Computed values

| Crystal | System | Functional | Remark | ²⁷Al principal hyperfine constant Aii (smallest in magnitude) [MHz] | Aluminum-27 A-tensor principal value ranked second by magnitude [MHz] | Largest-magnitude principal component of A(²⁷Al) [MHz] |
|---|---|---|---|---|---|---|
| aluminum nitride | Ca-O pair (Ca_Al–O_N), charge +1, spin 1/2, about C1 symmetry, nucleus: Al with 4 N at 1.86 to 1.94 Å, 1.94 Å from the atom with the most spin | HSE06 hybrid DFT | the isotropic part lacks core polarization | -19.7 | -22.4 | -23.3 |